First-principles data

the gas-phase reaction LaMe3 + H2O → LaMe2(OH) + CH4 was studied in ωB97M(2)//PBE0-D3(BJ) (remark: not checked against measurements; the reactants first form a complex; the barrier from the reactants' complex may be much higher), where its apparent enthalpy barrier of the single step at 298 K, relative to infinitely separated reactants equals -78.1 kJ mol⁻¹.
Within ωB97M-V//PBE0-D3(BJ), the gas-phase reaction Ti(NHEt)(NMe2)3 → Ti(NH2)(NMe2)3 + C2H4 (remark: not checked against measurements) is found to have a one-step enthalpy of the transition state relative to the reactants at 298 K of 272.1 kJ mol⁻¹, a Gibbs free energy of activation at 298 K and 1 bar (one step) of 275 kJ mol⁻¹, a Gibbs free energy of activation at 500 K and 1 bar (one step) of 276 kJ mol⁻¹ and a Gibbs free energy of activation at 700 K and 1 bar (one step) of 276 kJ mol⁻¹.
the gas-phase reaction TaCl4(OEt) → TaHCl4 + MeCHO was studied in r2SCAN-D4//PBE0-D3(BJ) (remark: not checked against measurements; the saddle lies below the separated products), where its one-step enthalpy of the transition state relative to the reactants at 298 K equals 180.9 kJ mol⁻¹.
the gas-phase reaction InEt2(hmds) + HF → InEtF(hmds) + C2H6 (hmds: bis(trimethylsilyl)amido) was studied in ωB97M-V//PBE0-D3(BJ) (remark: not checked against measurements; the barrier from the reactants' complex may be much higher), where its apparent enthalpy barrier of the single step at 298 K, relative to infinitely separated reactants equals 13.9 kJ mol⁻¹, its ΔG‡ (298 K, 1 bar), one step, relative to separated reactants equals 59 kJ mol⁻¹, its ΔG‡ (500 K, 1 bar), one step, relative to separated reactants equals 90 kJ mol⁻¹ and its ΔG‡ (700 K, 1 bar), one step, relative to separated reactants equals 121 kJ mol⁻¹.
the gas-phase reaction Hf(NMe2)3(NEtMe) → HfH(NMe2)3 + MeN=CHMe was studied in ωB97M-V//PBE0-D3(BJ) (remark: not checked against measurements; the saddle lies below the separated products), where its one-step enthalpy of the transition state relative to the reactants at 298 K equals 157.2 kJ mol⁻¹, its Gibbs free energy of activation at 298 K and 1 bar (one step) equals 160 kJ mol⁻¹, its Gibbs free energy of activation at 500 K and 1 bar (one step) equals 161 kJ mol⁻¹ and its Gibbs free energy of activation at 700 K and 1 bar (one step) equals 162 kJ mol⁻¹.
Within ωB97M(2)//PBE0-D3(BJ), the gas-phase reaction Cd(OiPr)2 → Cd(OH)(OiPr) + propene (remark: not checked against measurements) is found to have a one-step enthalpy of the transition state relative to the reactants at 298 K of 250.3 kJ mol⁻¹.
the gas-phase reaction Mg(OiPr)2 → MgH(OiPr) + Me2CO was studied in r2SCAN-D4//PBE0-D3(BJ) (remark: not checked against measurements; the saddle lies below the separated products), where its one-step enthalpy of the transition state relative to the reactants at 298 K equals 103.1 kJ mol⁻¹.
the gas-phase reaction ZrEt(OMe)3 → ZrH(OMe)3 + C2H4 was studied in CCSD(T)//PBE0-D3(BJ) (remark: not checked against measurements), where its one-step enthalpy of the transition state relative to the reactants at 298 K equals 138.2 kJ mol⁻¹.
the gas-phase reaction SiH3N(CH3)2 → HN(CH3)2 + SiH2 was studied in optB88-vdW//PBE0-D3(BJ) (remark: the same calculation in ωB97M-V missed its lab check on main-group barriers; the saddle lies below the separated products), where its Eyring activation enthalpy at 298 K (single step) equals 247.3 kJ mol⁻¹.
the gas-phase reaction SnMe3(vinyl) → SnHMe3 + C2H2 was studied in ωB97M(2)//PBE0-D3(BJ) (remark: not checked against measurements), where its one-step enthalpy of the transition state relative to the reactants at 298 K equals 335.9 kJ mol⁻¹.
Within r2SCAN-D4//PBE0-D3(BJ), the gas-phase reaction MgCp2 + HF → MgCpF + CpH (remark: not checked against measurements; the saddle lies below the separated products; the reactants first form a complex; the barrier from the reactants' complex may be much higher) is found to have an apparent enthalpy barrier of the single step at 298 K, relative to infinitely separated reactants of -42.6 kJ mol⁻¹.
the gas-phase reaction Si(OMe)4 + H2S → Si(OMe)3(SH) + MeOH was studied in r2SCAN-D4//PBE0-D3(BJ) (remark: not checked against measurements; the barrier from the reactants' complex may be much higher), where its apparent enthalpy barrier of the single step at 298 K, relative to infinitely separated reactants equals 114.0 kJ mol⁻¹.
the gas-phase oxygen transfer Rh(acac)(CO) + N2O → RhO(acac)(CO) + N2 (acac: acetylacetonate) was studied in ωB97M-V//ωB97X-D3(BJ) (remark: this method missed its lab check on activation energies; spin-contaminated), where its activation enthalpy ΔH‡ at 298 K for the singlet pathway from isolated reactants equals 53.9 kJ mol⁻¹.
the gas-phase reaction SiF3(NiPr2) → SiHF3 + iPrN=CMe2 was studied in ωB97M-V//PBE0-D3(BJ) (remark: not checked against measurements), where its one-step enthalpy of the transition state relative to the reactants at 298 K equals 272.8 kJ mol⁻¹, its Gibbs free energy of activation at 298 K and 1 bar (one step) equals 276 kJ mol⁻¹, its Gibbs free energy of activation at 500 K and 1 bar (one step) equals 277 kJ mol⁻¹ and its Gibbs free energy of activation at 700 K and 1 bar (one step) equals 278 kJ mol⁻¹.
the gas-phase reaction Sr(OiPr)2 → SrH(OiPr) + Me2CO was studied in r2SCAN-D4//ωB97M-V (remark: not checked against measurements; the saddle lies below the separated products), where its one-step enthalpy of the transition state relative to the reactants at 298 K equals 119.6 kJ mol⁻¹.
Within PBE0-D3(BJ), the gas-phase reaction MoOF3 + H2 → Mo(O)HF2 + HF (remark: not checked against measurements) is found to have an apparent enthalpy barrier of the single step at 298 K, relative to infinitely separated reactants of 82.2 kJ mol⁻¹ and an activation entropy ΔS‡ at 298 K and 1 bar, elementary step, referenced to the isolated reactants of -128 J/(mol K).
the gas-phase reaction Al(CH3)BrCl → AlBr + CH3Cl was studied in CCSD(T)//PBE0-D3(BJ) (remark: the same calculation in ωB97M-V missed its lab check on main-group barriers), where its Eyring activation enthalpy at 298 K (single step) equals 431.3 kJ mol⁻¹.
the gas-phase reaction Hf(CH3)2Cp2 + SiF(OH)(OSiH3)2 → Hf(OSiF(OSiH3)2)(CH3)2Cp + CpH (second reactant: a molecular model of a silanol beside a fluoride; surface modeled: silica) was studied in ωB97M-V//ωB97X-D3(BJ) (remark: not checked against measurements; part of the path wasn't followed, so the barrier may be higher), where its activation enthalpy ΔH‡ at 298 K for the singlet pathway from isolated reactants equals 55.7 kJ mol⁻¹.
the gas-phase abstraction SiH3N(CH3)2 + CH3 → SiH3N(CH2)(CH3) + CH4 was studied in PW6B95-D3(BJ)//ωB97X-D3(BJ) (remark: the same calculation in ωB97M-V missed its lab check on activation energies), where its enthalpy of activation at 298 K (doublet pathway, from separated reactants) equals 25.1 kJ mol⁻¹.
Within CCSD(T)//PBE0-D3(BJ), the gas-phase reaction VCp2 + H2O → VCp(OH) + CpH (remark: not checked against measurements; the saddle lies below the separated products; the barrier from the reactants' complex may be much higher) is found to have an apparent enthalpy barrier of the single step at 298 K, relative to infinitely separated reactants of 118.2 kJ mol⁻¹.
the gas-phase reaction Al(N(CH3)2)2(iPr-amd) → AlH(N(CH3)2)(iPr-amd) + CH3NCH2 (iPr-amd: N,N'-diisopropylacetamidinate) was studied in ωB97M(2)//PBE0-D3(BJ) (remark: the same calculation in ωB97M-V missed its lab check on main-group barriers), where its Eyring activation enthalpy at 298 K (single step) equals 219.8 kJ mol⁻¹.
Within PBE0-D3(BJ), the gas-phase reaction CrCp2 + H2O → CrCp(OH) + CpH (remark: not checked against measurements; a ground state's spin is unsure; the products need a change of spin; the barrier from the reactants' complex may be much higher) is found to have an apparent enthalpy barrier of the single step at 298 K, relative to infinitely separated reactants of 123.7 kJ mol⁻¹ and an activation entropy ΔS‡ at 298 K and 1 bar, elementary step, referenced to the isolated reactants of -152 J/(mol K).
the gas-phase reaction HfCp2Cl2 + Si(NH2)3 → HfCp2Cl + SiCl(NH2)3 (second reactant: a molecular model of a K centre, which is a threefold Si with an unpaired electron; surface modeled: silicon nitride) was studied in r2SCAN-D4//ωB97X-D3(BJ) (remark: not checked against measurements; a far lower saddle may exist; strong spin-orbit coupling is left out), where its enthalpy of activation at 298 K (doublet pathway, from separated reactants) equals -1.4 kJ mol⁻¹.
Within PBE0-D3(BJ)//ωB97X-D3(BJ), the gas-phase oxidative addition RhCp + H2O → RhHCp(OH) (remark: the same calculation in ωB97M-V missed its lab check on activation energies) is found to have an enthalpic barrier at 298 K from infinitely separated reactants along the triplet reaction path of 37.9 kJ mol⁻¹.
Within ωB97M(2)//PBE0-D3(BJ), the gas-phase reaction Se(nPr)2 → SeH(nPr) + propene (remark: not checked against measurements) is found to have a one-step enthalpy of the transition state relative to the reactants at 298 K of 288.5 kJ mol⁻¹.
Within ωB97M-V//ωB97X-D3(BJ), the gas-phase reaction RuCp2 + SiH(NH2)3 → RuHCp + Si(NH2)3(cyclo[CHCHCHCHCH]) (second reactant: a molecular model of a hydride on nitride; surface modeled: silicon nitride) (remark: not checked against measurements; the saddle lies below the separated products; another of the model's groups binds in the highest saddle, which may lie too low) is found to have an activation enthalpy ΔH‡ at 298 K for the singlet pathway from isolated reactants of 214.3 kJ mol⁻¹.
the homogeneous gas-phase protolytic reaction between SiHCl3 and HCOOH producing SiHCl2OCHO and HCl was studied in ωB97M-V//ωB97X-D3(BJ) (remark: this method missed its lab check on activation energies), where its activation enthalpy ΔH‡ at 298 K for the singlet pathway from isolated reactants equals 61.3 kJ mol⁻¹.
the gas-phase reaction Sb(OtBu)3 → Sb(OH)(OtBu)2 + Me2C=CH2 was studied in ωB97M-V//PBE0-D3(BJ) (remark: not checked against measurements), where its one-step enthalpy of the transition state relative to the reactants at 298 K equals 226.7 kJ mol⁻¹, its Gibbs free energy of activation at 298 K and 1 bar (one step) equals 222 kJ mol⁻¹, its Gibbs free energy of activation at 500 K and 1 bar (one step) equals 220 kJ mol⁻¹ and its Gibbs free energy of activation at 700 K and 1 bar (one step) equals 217 kJ mol⁻¹.
Within PBE0-D3(BJ)//ωB97X-D3(BJ), gas-phase abstraction from Pt(CH3)2(CO)2 by atomic hydrogen to form Pt(CH2)(CH3)(CO)2 and H2 (remark: the same calculation in ωB97M-V missed its lab check on activation energies) is found to have an enthalpy of activation at 298 K (doublet pathway, from separated reactants) of 15.8 kJ mol⁻¹.
the gas-phase reaction NiI2 + H2 → NiHI + HI was studied in PBE0-D3(BJ) (remark: not checked against measurements; the saddle lies below the separated products; oxidative addition wasn't searched), where its apparent enthalpy barrier of the single step at 298 K, relative to infinitely separated reactants equals 124.8 kJ mol⁻¹ and its activation entropy ΔS‡ at 298 K and 1 bar, elementary step, referenced to the isolated reactants equals -70 J/(mol K).
Within PBE0-D3(BJ), the gas-phase reaction Co(EtCp)2 + H2O → Co(EtCp)(OH) + EtCpH (remark: not checked against measurements; a ground state's spin is unsure; the products need a change of spin; the barrier from the reactants' complex may be much higher) is found to have an apparent enthalpy barrier of the single step at 298 K, relative to infinitely separated reactants of 104.0 kJ mol⁻¹ and an activation entropy ΔS‡ at 298 K and 1 bar, elementary step, referenced to the isolated reactants of -138 J/(mol K).
the gas-phase reaction ZrCl4 + NH3 → ZrCl3(NH2) + HCl was studied in PBE0-D3(BJ) (remark: not checked against measurements; the saddle lies below the separated products; the barrier from the reactants' complex may be much higher), where its apparent enthalpy barrier of the single step at 298 K, relative to infinitely separated reactants equals 65.9 kJ mol⁻¹ and its activation entropy ΔS‡ at 298 K and 1 bar, elementary step, referenced to the isolated reactants equals -130 J/(mol K).